First-principles data

* Cu(100) clean surface, reaction CoCp(CO)2 → Co(C5H5)(CO)* + CO* (dissociative adsorption), periodic surface cell, 1.01 nm²: r2SCAN+rVV10 (remark: a structure isn't fully relaxed) transition-state interatomic distance of the Co–C bond broken in the reaction 2.32 angstrom, lower bound on the imaginary mode frequency at the first-order saddle point 206 cm-1